First-principles data

PbTe2Zn [P-6m2, No. 187] by rev-vdW-DF2 -> formation enthalpy -0.17 eV per atom
TaWGe2Si2 [C2/m] by PBEsol -> formation enthalpy -0.29 eV per atom
Ba3Sn2TiO9 [P4/mmm] by MACE-MPA-0 (machine-learned potential) -> formation enthalpy -2.62 eV per atom
Cd2Mg3S3Se2 [R3m, No. 160] by PBEsol -> formation enthalpy -1.03 eV per atom
O6SeW [Pmm2, No. 25] by r2SCAN (remark: doubtful: it includes the strain energy of another functional's geometry) -> formation enthalpy -1.11 eV per atom
TiCrSb2 [P-3m1] by AM05 (remark: doubtful: it includes the strain energy of another functional's geometry) -> formation enthalpy -0.16 eV per atom
Ga4P3Sb [P-43m, No. 215] by PET-MAD-S 1.6 (machine-learned potential) -> formation enthalpy -0.38 eV per atom
GeO8SiZr2 [Cmmm, No. 65] by PBE (remark: doubtful: it includes the strain energy of another functional's geometry) -> formation enthalpy -2.60 eV per atom
MoN4Nb2Zr [P2/m, No. 10] by PBEsol -> formation enthalpy -1.15 eV per atom
GeSi [Cm, No. 8] by PBEsol -> formation enthalpy 0.02 eV per atom
CdHfO7Si2 [C2, No. 5] by PBE -> formation enthalpy -2.72 eV per atom
FeMg3S8 [R-3, No. 148] by PBEsol -> formation enthalpy -0.83 eV per atom
NbSi4W [P4/mmm, No. 123] by MACE-MPA-0 (machine-learned potential) -> formation enthalpy -0.42 eV per atom
B3CFe16Nd4 [P-6m2, No. 187] by PBE -> formation enthalpy -0.11 eV per atom
HgGeF6 [P4/mmm] by PBE+D3(BJ) -> formation enthalpy -1.78 eV per atom
Rh2S7Sr3 [I4/mmm, No. 139] by PBEsol -> formation enthalpy -1.13 eV per atom
Sn2STe [P4/mmm] by PBE -> formation enthalpy -0.26 eV per atom
CuAlBr4 [Cmmm] by PET-MAD-S 1.6 (machine-learned potential) (remark: doubtful: it includes the strain energy of another functional's geometry) -> formation enthalpy -0.97 eV per atom
Sr2ZrHfS6 [P-3m1] by SevenNet-0 (machine-learned potential) -> formation enthalpy -1.66 eV per atom
AuCoSn2 [Pmma] by PBEsol -> formation enthalpy -0.17 eV per atom
Co3NaO12Ti4 [Immm, No. 71] by PBE+U -> formation enthalpy -2.64 eV per atom
In4AlBN6 [P3m1] by r2SCAN -> formation enthalpy -0.17 eV per atom
NbRu3Ti2 [P4/mmm, No. 123] by PBEsol -> formation enthalpy -0.57 eV per atom
Mo2SeTe3 [P3m1, No. 156] by PBE (remark: doubtful: it includes the strain energy of another functional's geometry) -> formation enthalpy -0.28 eV per atom
MgGeO2 [P4/nmm] by rev-vdW-DF2 -> formation enthalpy -1.86 eV per atom
CaScSi [P4/nmm, No. 129] by r2SCAN (remark: doubtful: it includes the strain energy of another functional's geometry) -> formation enthalpy -0.56 eV per atom
S6SnSr2Zr [P-3m1, No. 164] by SevenNet-0 (machine-learned potential) -> formation enthalpy -1.30 eV per atom
CoSi2V [P2_1, No. 4] by PBEsol -> formation enthalpy -0.54 eV per atom
WFe2B4 [Immm] by PBEsol -> formation enthalpy -0.42 eV per atom
N7Nb4Ta3 [I4mm, No. 107] by WC (remark: doubtful: it includes the strain energy of another functional's geometry) -> formation enthalpy -1.34 eV per atom
Ag2Bi [R-3m, No. 166] by PBE (remark: doubtful: it includes the strain energy of another functional's geometry) -> formation enthalpy 0.17 eV per atom
O4SiSn [P-6m2, No. 187] by PBEsol -> formation enthalpy -2.05 eV per atom